Formula & Space group & System & Method & Remark & Result \\
\hline
germanium & - & pair made of a substitutional Bi atom and a substitutional C atom (BiGe–CGe), in its lowest form at each charge & DFT-r2SCAN & - & relaxation volume of the defect with charge 0 -5.6 Å^3; dE_f/dε for biaxial strain in the (001) plane, tension positive, q = 0 33 meV/%; strain derivative of the defect formation energy for uniaxial stress along [110] (tensile strain positive), charge state 0, minimum over defect orientations -18 meV/%; rate of change of the formation energy with uniaxial-stress tensile strain along [110], q = 0, highest value over orientations 50 meV/% \\
ferroelectric LN & R3c & Gd dopant on a Li site (GdLi) & DD-RSH-CAM & 4f levels left out & trap level E_t − E_v (+2/+1) 5.10 eV; trap depth E_c − E_t (+2/+1) 1.09 eV \\
h-BN & P63/mmc & N on B's site next to O on N's site, at the measured lattice, charge +1 & DFT-r2SCAN & such values missed their lab check & initial-state N 1s core-level shift ΔE_B with respect to the perfect crystal for the atom at 1.1 Å from the defect centre 5.25 eV; ΔE_B(N 1s) relative to the perfect crystal (initial state, mean of 2 atoms 2.0 Å from the defect centre) 3.78 eV; ΔE_B(N 1s) relative to the perfect crystal (initial state, mean of 2 atoms 2.5 Å from the defect centre) 1.30 eV; ΔE_B(N 1s) relative to the perfect crystal (initial state, mean of 2 atoms 3.2 Å from the defect centre) 0.64 eV \\
gallium(III) nitride & - & pair made of an O dopant on a N site and a Ga vacancy defect (ON–VGa), net spin 2 μB at charge 0 and 1 μB at charge -1 & DFT-r2SCAN & the spin is unsure; such energies were too low in their lab check & photon energy of vertical emission on electron capture at charge 0, if radiative 1.02 eV; vertical optical transition energy for electron ionization at q = -1 1.75 eV; vertical emission energy for recombination of a valence band hole with the defect in charge state -1 0.62 eV; vertical optical ionization energy, hole to the valence band, initial charge state 0 1.35 eV \\
the reaction CH3CHCH3* → CH3CCH3* + H* on Al-terminated NiAl(100) & - & - & r²SCAN+rVV10//rev-vdW-DF2 & the same calculation in rev-vdW-DF2 missed its lab check & forward activation barrier from the adsorbed reactant 1.29 eV \\
Al3Ru2 & I4/mmm & Ca diffusion via vacancies, on Al's site, paired with a vacancy of Al & DFT-r2SCAN & this method missed its lab check; an upper bound & activation energy for diffusion with a frozen-in vacancy concentration 1.10 eV \\
Si-N cleavage by aqueous HO2⁻ (O-O bond preserved) in a Si(CH3)(NH2)2-NHSiH3 cluster representing SiCN & - & 3 further explicit waters, etchant at 1 mol/L, associative path & r²SCAN-D4/SMD//B3LYP-D4 & this method missed its lab check; in ωB97M-V/SMD it lies below a neighboring minimum, so is no barrier from that side & Gibbs free energy change from the isolated reactants to transition state 3 (silicon–nitrogen bond scission) at 25 °C 59.8 kJ/mol \\
layered hexagonal (held flat) AlN with In on 16.7% of the cation sites and Y on 16.7% of the cation sites & - & stress-free, one quasi-random Al32In8Y8N48 cell & r²SCAN+rVV10 & - & ECN of Al 4.1; mean bond length around Al 1.963 Å; ECN of In 4.6; mean bond length around In 2.175 Å; ECN of Y 4.7; mean bond length around Y 2.236 Å \\
AlCl3* → AlCl2* + Cl* on the Al-terminated Al3Ti(110) surface with 8.6 CH3/nm² preadsorbed & - & 1.4 nm² cell & r²SCAN+rVV10//rev-vdW-DF2 & the same calculation in rev-vdW-DF2 missed its lab check on clean surfaces' barriers; the layer has a lower arrangement that the search missed; the barrier may be far too high, as the path may not begin at the reactant's lowest pose; the surface itself rearranges; counts from the reactant's rearranged layer; the top may be too high, as its layer is in a higher form than the reactant's; the layer is metastable; only an estimate, as no saddle converged; it binds differently on the clean surface & E_TS(covered) − E_TS(clean), both relative to the gas phase 2.95 eV \\
gaseous AlC7H23N2Si2 in the saturated vapor over solid Al2(hmds)2(Me)2(NH2)2 & - & molecular crystal, space group P21/c, 2 formula units per primitive cell, hypothetical packing copied from the Ga analogue & rev-vdW-DF2 & this method missed its lab check on differences between like compounds; melting and decomposition are ignored; this method overstates metal-organics' vapor pressures, on average over tenfold; a very soft mode may overstate the entropy and pressure; this functional's sublimation energies depend on the pseudopotentials & mole fraction x at the 1 Torr vapor-pressure temperature 7.4e-05 \\
Y/Mo co-doped orthorhombic Pbcn HfO2 with 12.5% Y and 6.25% Mo on the cation sites & - & stress-free, one quasi-random Hf26Y4Mo2O64 cell & HSE06 on r²SCAN+rVV10 geometries & not checked against measurements & energy above the polar orthorhombic phase (Pca2_1) -4.8 meV per formula unit \\
clean Si(111) 2×2 adatom reconstruction & - & band of the rock of AsH2 bonded to Si (one mode per cell) at the reacting site after the step AsH3(g) → AsH2* + H* (at an adatom and the nearest rest atom (bare Si and bare Si)), 1.5 nm² cell & rev-vdW-DF2 & not checked against measurements; the product may have lower forms & surface-normal component of the infrared intensity per cell 0.0 km/mol \\
antipolar o-ZrO2 (Pbca) doped with 3.12 cat.% La and with H on 1.56% of the anion sites & - & stress-free, one quasi-random Zr31LaO63H cell & DFT-r2SCAN & not checked against measurements & calculated E_gap (counting any defect levels) 4.26 eV \\
hydroxylated α-cristobalite SiO2(101) (single silanols, 4.9 OH/nm²) & - & Sb atom (in ClHOSb; bonded to O and Cl, and to O of the surface) of the adsorbed product of the step O-SbCl2* + H2O → O-SbCl(OH)* + HCl (earlier: SbCl3 binds at O-H and loses Cl as HCl), coverage 0.61 per nm² & r²SCAN on r²SCAN+rVV10 geometries & the product may have lower forms & Sb Bader charge (ground state) 1.86 e \\
polar orthorhombic (Pca21) Hf0.5Zr0.5O2 with Mg on 3.12% of the cation sites and compensating vacancies on 1.56% of the O sites & - & clamped to the polar phase's (001) plane at +1% biaxial strain, in its own lowest orientation, one quasi-random Zr16Hf15MgO63 cell & DFT-PBEsol & not checked against measurements & energy above the polar Pca2_1 film -5.3 meV per formula unit \\
clean (110) face of InAs & - & neutral Bi atom on As's site, 1.57 nm² cell & r²SCAN+rVV10 & - & q_Bader(Bi), first atomic layer -0.28 e; net atomic charge of Bi from Bader analysis, second layer -0.48 e; q_Bader(Bi), third atomic layer -0.51 e; atoms-in-molecules charge of Bi, fourth atomic layer -0.49 e; Bader partial charge on bismuth in the 6th atomic layer -0.50 e \\
gaseous Ru(CO)3(tBu-dad) & - & name: tricarbonyl(1,4-di-tert-butyl-1,4-diazabutadiene)ruthenium & G0W0@ωB97X-D3(BJ)//ωB97X-D3(BJ) & not checked against measurements & E_B of occupied level 31 (numbered from the HOMO, degenerate levels grouped) 24.6 eV; E_B of occupied level 32 (numbered from the HOMO, degenerate levels grouped) 25.4 eV; E_B of occupied level 33 (numbered from the HOMO, degenerate levels grouped) 27.6 eV; E_B of occupied level 34 (numbered from the HOMO, degenerate levels grouped) 28.5 eV; E_B of occupied level 35 (numbered from the HOMO, degenerate levels grouped) 34.0 eV \\
2H-tungsten disulphide & - & Na dopant on a W site (NaW) & DD-RSH-CAM & a charge may not be stable & trap level E_t − E_v (−2/−3) 1.62 eV; trap depth E_c − E_t (−2/−3) 0.00 eV \\
Ga-N bond oxidation in an aqueous medium with Br2 as the oxidizing agent (GaN represented by a GaCl2(H2O)-NH2 cluster) & - & 3 further explicit waters, etchant at 1 mol/L, multistep oxidation & PBE0-D3(BJ)/SMD//B3LYP-D4 & this method missed its lab check; includes the metal's uptake of water; the metal may hold too few waters & ΔG of the reactant complex vs. separated reactants (25 °C) 23.2 kJ/mol; first-intermediate Gibbs energy relative to separated reactants, bond unbroken and no new group apart from water on the metal at 25 °C 24.3 kJ/mol; free energy of the second intermediate with respect to the isolated reactants (bond unbroken, oxidant already split, no added non-aqua ligand on the metal), 25 °C 34.3 kJ/mol; free-energy change at 25 °C on going from the isolated reactants to the third transition state (formation of the Ga-Br bond) 54.3 kJ/mol; Gibbs energy of the third intermediate relative to the separated reactants (with the bond whole and a new group other than water on the metal after the oxidant has split, 25 °C) 20.0 kJ/mol; Gibbs energy ΔG of the post-reactive complex relative to the reactants at infinite separation (25 °C) 16.3 kJ/mol \\
tetragonal strontium titanium oxide & I4/mcm & Ru dopant on a Ti site (RuTi), charge +2, spin 1, about C1 symmetry, nucleus: O with 1 Ru at 1.87 Å, 1 Ti at 2.12 Å and 3 Sr at 2.71 to 2.81 Å, 1.87 Å from the atom with the most spin & PBEsol on HSE06 geometries & some of the distortion may be the host's own & ¹⁷O A_iso -1.02 MHz; ¹⁷O dipolar hyperfine coupling T (A∥ = a_iso + 2T) -8.72 MHz; net spin within the atom's Voronoi cell 0.100 electrons \\
bulk InSb (F-43m) in which 6.25% of the indium sites are occupied by silicon (impurity density 9.0×10²⁰ cm⁻³) & - & periodic array of neutral dopants, at the undoped r2SCAN+rVV10 lattice, no spin-orbit coupling & HSE06 on r²SCAN geometries & not checked against measurements & band velocity renormalization v/v_undoped at the Fermi surface (corrected for Brillouin-zone folding) 0.99; Fermi-surface spectral weight of the unfolded band 74 %; Si-derived fraction of the band at the Fermi level E_F 8.0 %; replaced-atom character of the undoped band at the Fermi surface 3.2 % \\
Ti at the Σ3 (112)[1-10] symmetric tilt grain boundary (coherent twin) in bcc W & - & substituting for W, 1.36 solute atoms per nm² & DFT-r2SCAN & the solute's site lies off the boundary plane & shortest Ti–W interatomic distance 2.76 Å; Ti solute Bader net charge 1.30 e; GB expansion along the plane normal, referenced to the clean GB 0.00 Å \\
sinoite (disilicon dinitride oxide) & - & pair made of a N-on-O antisite and an O-on-N antisite (NO–ON), charge +1, spin 1/2, about C1 symmetry, nucleus: Si with 4 N at 1.70 to 1.72 Å, 1.7 Å from the atom with the most spin & PBEsol on HSE06 geometries & the isotropic part lacks core polarization & Fermi-contact hyperfine coupling a for silicon-29 22.8 MHz; ²⁹Si anisotropic hyperfine parameter b (with A∥ = a + 2b) -0.89 MHz \\
individual Hf atom on the (111) surface of Au & - & - & RPBE & the same calculation in r2SCAN+rVV10 missed its lab check on metal adatoms; the adatom is metastable, as it's lower once it enters or rearranges the surface & ΔE_ads from the free atom (negative = exothermic) -4.295 eV \\
reaction Cr(C2H4)(CO)5(g) → Cr(C2H4)(CO)4(g) + CO(g) & - & - & ωB97M-V//ωB97X-D3(BJ) & not checked against measurements & bond dissociation energy D_0 1.32 eV \\
uncovered (111) face of copper & - & N atom (in C4H12N2Ti; bonded to 2 C and Ti; one of 2 alike) of the adsorbed product of the step Ti(NMe2)3* → Ti(NMe2)2* + NMe2* (earlier: Ti(NMe2)4 dissociates at its bond to NMe2), coverage 1.14 per nm² & r²SCAN ΔSCF on r²SCAN+rVV10 geometries & not checked against measurements; the product may have lower forms; the hole is probably overscreened in this small cell & N 1s binding energy shift with respect to N bound to 2 C and one Ti in gas-phase TDMAT (work function of the adsorbate-free surface added) 0.09 eV; final-state (screening) part of the N 1s shift (relative to N bonded to 2 C and Ti in gaseous Ti(NMe2)4, after adding the adsorbate-free surface's work function) -2.09 eV \\
GaF3 + GeH3 → GaF2 + GeH3F TS (abstraction, gas phase) & - & doublet path & ωB97X-D3(BJ) & - & r(Ga–F) for the bond being broken 1.92 Å; Ga–F Mayer BO (bond being broken) 0.53; length of the forming Ge–F bond 2.04 Å; MBO of the forming Ge–F bond 0.41 \\
near-interface oxygen interstitial in SiO2/4H-SiC(11-20) & - & 1.7 Å into the amorphous SiO2 from interface 1, bonded to 1 O + 1 Si at charge 0, bonded to 2 Si at charge -2 & DFT-HSE06 & one site in one model; its rebonding leaves an atom further out short of a bond; its depth differs with its charge; this method missed its lab check & vertical (-1 → -2) level relative to the valence band maximum of 4H-SiC 2.37 eV; Franck-Condon relaxation energy in charge state -2 after the vertical transition from -1 0.53 eV; mass-weighted displacement ΔQ between charge states -1 and -2 1.2 amu^½ Å \\
substitutional F on the O site in amorphous In-Ga-O (In:Ga = 1:5) & - & at an O site originally bonded to Ga at 1.80 Å, Ga at 1.85 Å, Ga at 1.95 Å & DFT-r2SCAN & a learned potential made the glass; not checked against measurements; one site in one model & Fermi level, counted upwards from the conduction band minimum, at which the ion takes two electrons and parts into a neutral O vacancy and a distant ion (charge +1) 0.11 eV \\
breakup of surface-bound HCOOH into adsorbed HCO and OH fragments on the (110) face of molybdenum already carrying 4.5 N(CH3)2 per square nanometer & - & 1.12 nm² cell & rev-vdW-DF2 & this method missed its lab check on clean surfaces' barriers; the layer rearranges into a higher form than its reference, and a lower one may exist; any barrier to entering the layer is left out & transition-state energy relative to the gas-phase reactant -0.49 eV \\
individual nickel adatom on the surface of monolayer 1T-HfSe2 & - & - & r²SCAN+rVV10 & this method missed its lab check on metal adatoms & ΔE_ads from the free atom (negative = exothermic) -4.008 eV \\
amorphous CaMgSi2O6 & - & one triplet O2 molecule, at one cell's lowest site, centred 1.71 Å from the nearest atom of the undisturbed glass, closest contact O to Ca 2.46 Å & PBE0-D3(BJ) on r²SCAN+rVV10 geometries & not checked against measurements; a learned potential made the glass; bonds of the glass change; the search can miss sites where the gas takes an electron or reacts & binding energy of the dissolved species in the host (free gas as zero, negative if bound) 0.75 eV \\